Task: estimate the r2SCAN result for B trapped at a vacancy of Ti in TiAlN2 in I41/amd (B next to 3 N, one Al atom moved from its own site to a site of Ti).
Answer: minimum B-N distance 1.50 Å and B–vacancy distance (vacancy on the nearest ideal Al site) 0.94 Å

Task: estimate the r2SCAN result for BN in P63mc (wurtzite structure, in shear on (0001) along [2-1-10], other stresses relaxed).
Answer: d_min(B–N) at peak stress (neighbor pairs of the unstrained lattice) 1.48 Å and maximum B–N bond length at peak stress (bonds as defined in the unstrained crystal) 1.70 Å